First-principles data

crystal & symmetry & system & theory & remark & result \\
\hline
ordered In1.5Al0.5O3 & R-3 & - & G₀W₀@r²SCAN, before the exciton & - & calculated G₀W₀ quasiparticle gap (excitonic effects neglected) 3.81 eV \\
MgNi2O4 & I41/amd & (001) surface & DFT (r2SCAN) & - & surface energy per unit area 0.85 J m⁻² \\
LuPtSn & F-43m & - & DFT (r2SCAN) & - & magnetic moment per atom 0.00 μ_B/atom \\
ordered BeTe0.5Se0.5 & Pna21 & As_Se & the study of a defect (r²SCAN+rVV10, against HSE06's band edges, with one trapped carrier's self-interaction removed) & - & E_form (mid-gap Fermi level, growth conditions favoring the defect) -0.22 eV \\
GaAlW3O12 & P213 & - & DFT (r2SCAN) & with most of the surface rearranged & mean specific surface energy of the Wulff polyhedron 0.59 J m⁻²; fractional area of the dominant set of symmetry-equivalent faces on the Wulff polyhedron 71 %; flatness of the crystal's equilibrium form 1; crystal elongation from the Wulff construction 1; equilibrium crystal shape (ECS) sphericity Ψ 0.94; nanoparticle formation energy (size 5 nm) -2.313 eV per atom \\
SrGeSi5N8 & Cm & - & hybrid DFT (HSE06) & - & cell volume per atom 12.0 Å3/atom \\
Pb15MoO16 & I4mm & - & DFT (r2SCAN) & - & cell volume per atom 20.9 Å3/atom \\
trigonal Bi2Ge2Te5 & - & Cu_Ge & the study of a defect (r²SCAN+rVV10, against HSE06's band edges) & - & E_form (mid-gap Fermi level, growth conditions favoring the defect) 0.13 eV \\
LaZn3Al2 & Cmmm & - & DFT (r2SCAN) & - & bulk modulus 81 GPa \\
ordered MgTe0.5Se0.5 & R3m & (01-18)-oriented surface & DFT (r2SCAN) & - & surface energy per unit area 0.42 J m⁻² \\
InGaS2 & P21/m & - & DFT (r2SCAN) & - & cell volume per atom 24.9 Å3/atom \\
Rb2LiVSe4 & Fddd & - & r²SCAN+rVV10 & - & magnetic moment per atom 0.00 μ_B/atom \\
Ta3VP4 & Pmm2 & (001)-oriented surface & DFT (r2SCAN) & - & surface energy per unit area 2.38 J m⁻² \\
Sc3Hf2Sn3 & Pnma & - & DFT (r2SCAN) & - & cell volume per atom 23.1 Å3/atom \\
Ta6Co16Si7 & Fm-3m & (111) surface & DFT (r2SCAN) & - & surface energy per unit area 2.77 J m⁻² \\
Cs3Nb9Sb7 & C2/m & - & r²SCAN+rVV10 & with most of the surface rearranged & crystal elongation from the Wulff construction 1.12; flatness of the crystal's equilibrium form 6.84; fractional area of the dominant set of symmetry-equivalent faces on the Wulff polyhedron 79 %; mean specific surface energy of the Wulff polyhedron 0.30 J m⁻²; nanoparticle formation energy (size 5 nm) -0.254 eV per atom; equilibrium crystal shape (ECS) sphericity Ψ 0.52 \\
ordered Ga2Al2Ge0.25Si0.75Sb2Te & P222 & - & r²SCAN+rVV10 & - & calculated direct band gap 1.10 eV \\
Rb2LiTaO4 & C2221 & (110) surface & DFT (r2SCAN) & - & valence band maximum below the vacuum level 4.98 eV \\
NiPd2Au2 & I4/mmm & - & r²SCAN+rVV10 & - & elastic shear modulus 45 GPa; elastic modulus 126 GPa \\
MgVO2 & P4/m & - & hybrid DFT (HSE06) & - & cell volume per atom 9.6 Å3/atom \\
Al2SeO6 & P42/mnm & - & hybrid DFT (HSE06) & - & calculated E_g 3.77 eV \\
Tm3Bi13O24 & P1 & - & DFT (r2SCAN) & - & formation enthalpy -1.76 eV per atom \\
Ta3Mo8N18 & Amm2 & (320) surface & DFT (r2SCAN) & - & surface energy per unit area 2.19 J m⁻² \\
Cu3Ge2Nb2O12 & C2/m & (010)-oriented surface & r²SCAN+U & - & valence band maximum below the vacuum level 6.39 eV \\
Ti2Re2Rh2AlSi2 & I4/mmm & - & DFT (r2SCAN) & - & cell volume per atom 13.9 Å3/atom \\
Mn4Rh3Te4 & P-43m & double counting: fixed, kelvin: 600 & r²SCAN+DMFT at 600 K with a fixed double counting, paramagnetic & - & DMFT spectral gap in the paramagnetic state 0.0 eV; largest dynamically screened local magnetic moment along a single axis in the paramagnetic phase (DMFT) 4.02 μ_B; maximum instantaneous local moment along a single axis (DMFT) 4.11 μ_B \\
MgGa2Te4 & Pc & - & the study of doping limits (r²SCAN+rVV10, against HSE06's band edges) & - & depth of the n-type pinning level below the bottom of the conduction band 0.78 eV; p-type doping limit relative to the valence band maximum 0.60 eV; lower of the n-type and p-type doping limits 0.60 eV \\
ordered Mg0.2Hg0.8Te & I-4m2 & - & hybrid DFT (HSE06) & - & calculated direct band gap 0.49 eV; calculated energy gap including spin-orbit interaction 0.20 eV \\
Sc3Ti2Si3 & P63/mcm & (10-10)-oriented surface & DFT (r2SCAN) & on the Sc side of (10−10), next to Sc and Ti & dissociative chemisorption energy of CH4 with fragments on neighbouring sites at the r²SCAN level -0.51 eV \\
Mg7GeV15O31(OH) & P1 & - & r²SCAN+U & - & formation enthalpy -2.60 eV per atom \\
Ti10NbV17S48 & C2/m & - & DFT (r2SCAN) & - & formation enthalpy -1.31 eV per atom \\
Y5Si4 & Pnma & - & DFT (LDA) & - & formation enthalpy -0.84 eV per atom \\